DFT results

Calculations on orthorhombic ZrCoSi (Pnma) ((010) biaxial strain, ε = -1.2%) with optPBE-vdW yield a N(E) within ~0.4 eV of E_F of 0.744 states/eV per atom, an energy relative to the unstrained structure of 3.918 meV/atom and a half-trace of the in-plane stress tensor (compression negative) of -3.466 GPa. Calculations on monoclinic NbWS5 (P2_1/m) (keeping the NbWSe5 lattice) with r2SCAN+rVV10 yield a N(E) within ~0.4 eV of E_F of 0.160 states/eV per atom.